Calculated properties

r²SCAN+U run on CaV2(PO4)2 (space group C2/c) finished: V 3d electron count per atom (filled states) = 3.4, centre of gravity of the occupied V 3d states with respect to the top of the valence band = -1.19 eV, P 3p electron count per atom (filled states) = 1.0, centre of gravity of the occupied P 3p states with respect to the top of the valence band = -7.92 eV, O 2p electron count per atom (filled states) = 5.1, centre of gravity of the occupied O 2p states with respect to the top of the valence band = -5.68 eV
DFT (r2SCAN) run on monoclinic Bi₂Rh finished: density of electronic states at εF = 0.17 per eV per atom
r²SCAN+rVV10 shifted to the HSE06 gap run on C₁₅H₁₄N₄O₅ (space group P-1) finished: energy at which direct absorption first reaches 1 per micrometre = 3.48 eV, calculated offset of the absorption onset above the band gap = 0.08 eV, energy at which direct absorption first reaches 10 per micrometre = 3.63 eV, optical absorption coefficient for vertical transitions at a wavelength of 589 nm = 0.00 per μm, theoretical maximum power conversion efficiency of a 0.5 μm thick solar cell from direct absorption = 1.3 %
r²SCAN+rVV10 run on Sr2SeBr2F (space group Ibam) finished: volume = 26.6 Å^3/atom
DFT (r2SCAN) run on SrCuSi4O10 (space group P4/ncc) finished: average electron effective mass = 49.00 m₀
r²SCAN+U shifted to the HSE06 gap run on NiMgGeO₄ (space group Imma) finished: refractive index in the long-wavelength limit = 1.87, electronic dielectric constant = 3.49, index of refraction n for 589 nm light = 1.90, birefringence Δn at long wavelengths = 0.017, optical birefringence at 589 nm = 0.020, Abbe value = 40
DFT (r2SCAN) run on ordered Ba₀.₈Sr₀.₂SnO₃ (space group R-3m) finished: E_form = -2.46 eV per atom
r²SCAN+rVV10 run on TiCuCsSe₃ (space group P2₁/m) finished: average electron effective mass = 1.20 m₀
r²SCAN+rVV10 run on KTlCdGeTe4 (space group I222) finished: dE_g/dP = -57.6 meV/GPa, calculated hydrostatic deformation potential of the gap (dE_g/dlnV) = 1.41 eV, calculated V(∂Eg^dir/∂V) = 1.49 eV, bulk modulus −V(∂P/∂V) = 24.5 GPa
DFT (r2SCAN) run on InPt₂La (space group Amm2) finished: CIE 1976 lightness = 76, colour parameter a* = 0.00, CIELAB b* = 1, CIELAB chroma C* = 1
DFT (r2SCAN) run on LiCuRuF6 (space group Pc) finished: density of states effective mass for electrons = 8.3 m₀, effective DOS Nc (T = 300 K) = 6e+20 per cm³, energy offset of the next same-spin conduction band = 0.00 eV, energy separation to the opposite-spin conduction band minimum = 1.79 eV, hole effective mass mp* = 8.0 m₀, density of states effective mass of holes = 4.4 m₀
DFT (r2SCAN) run on Ti₄AsTe₅ (space group C2/m) finished: volume = 24.4 Å^3/atom